DFT results

Calculations on 9R-SiC with HSE06 yield a calculated least direct gap of 4.45 eV, a density of 3.24 g/cm³ and an energy above competing phases of -275 meV/atom. In experiments on SiC (2H, P63mc), the density is 3.214 g/cm³ (293 K). In experiments on SiC (3C, F-43m), the smallest direct gap is 6.0 eV (298 K).
Calculations on the (001) face of DyRh2B2 (No. 139) with r2SCAN yield an adsorption energy of whole CH4 in r2SCAN of -0.09 eV.
With r2SCAN, we obtain for Ta2NbO3 (P4/mmm) a bulk modulus of 275 GPa.
Calculations on Na2BiTaO6 (P21/c) with r2SCAN+rVV10 yield a net moment of 0.00 μB per atom.
With r2SCAN+rVV10, we obtain for Na3LuBi2Te6 (No. 12) an energy of formation of -0.92 eV per atom.
Calculations on CaNi(CO3)2 (No. 148) with r2SCAN+U+rVV10 (remark: the magnetic order is undecided) yield a largest atomic moment of 1.73 μB, a magnetisation of 0.22 T and a lead of parallel spins over the best other order of 0.0 meV per magnetic atom.
Calculations on Sc11Hg4B20 (No. 187) with r2SCAN yield a volume of 11.8 Å³ per atom.
Calculations on LiHg2AlO4 (Pma2) with r2SCAN yield a volume of 14.2 Å³ per atom.
Calculations on MgSn5Si4Te12 (No. 149) with r2SCAN+rVV10 yield a density of 5.26 g/cm³, an energy above competing phases of 55 meV/atom and a cohesive energy of 3.31 eV/atom.
With r2SCAN, we obtain for Nd4Ni4In (No. 71) an energy of formation of -0.37 eV per atom.
With PBEsol, we obtain for K2BiPaO6 (No. 225) a net moment of 0.00 μB per atom.
Calculations on N on Se's site in BeInAl2AsSe4 (P1) with r2SCAN, against HSE06's band edges yield a defect's acceptor level, above the valence-band top of 0.68 eV and a defect's deepest level, from the nearer band edge of 0.68 eV.